formula; symmetry; case; functional; remark; result
mercuric sulfate; Pmn2_1, No. 31; -; PW91; -; effective mass of electrons 0.37 m_0
Rb2Cu2Cl3Br3; Cm, No. 8; -; PBE; -; average DOS within approximately ±0.2 eV of the Fermi level 0.673 states/eV per atom
Ti4FeIr2Ni; R-3m; -; MACE-MPA-0 (machine-learned potential); -; bulk modulus B_0 178 GPa
intermetallic TiMg; P-6m2, No. 187; -; PBEsol; -; "density 3.231 g cm⁻³; ⟨d_NN⟩ 2.873 angstrom; a 2.873 angstrom; unit cell dimension c 5.189 angstrom; closest interatomic contact involving titanium 2.873 angstrom"
Fe3Co3Ga2; R-3m; -; PBE; "not the ground state; doubtful"; "density 8.374 g cm⁻³; ⟨d_NN⟩ 2.457 angstrom; a 4.052 angstrom; unit cell dimension c 20.24 angstrom; average Fe-site bond length (14 nearest neighbors) 2.664 angstrom"
potassium lithium manganese oxide (KLiMn3O6); C2, No. 5; -; PBE+U; -; net magnetization 0.5 μ_B/atom
Nb3Co3Ge2Si; P-6; -; MACE-MPA-0 (machine-learned potential); without LO-TO splitting; highest-frequency Γ mode without LO–TO splitting 391 cm⁻¹
ordered Zr0.5Ti0.5Si2; F222, No. 22; +0.8% uniaxial strain along [010]; PBEsol; -; average DOS within approximately ±0.2 eV of the Fermi level 0.360 states/eV per atom
Sc2AlN3; P-3m1; +3% uniaxial strain along [1-100]; PBEsol; -; mean ε_trans -0.584 %
PbGe2SnTe5; P3m1, No. 156; +2% biaxial strain in the (0001) plane; rev-vdW-DF2; -; ε_⊥ (normal to the (0001) plane) -2.566 %
SnSi5C6; R3, No. 146; -; GFN1-xTB (tight binding); -; "transverse sound velocity v_t of the polycrystalline aggregate 5.485 km/s; Debye temperature derived from elastic moduli 800.8 K"
gallium aluminum nitride (Ga5AlN6); Cm, No. 8; -; PBE; -; harmonic average of the effective mass of holes over crystal directions 0.446 m_0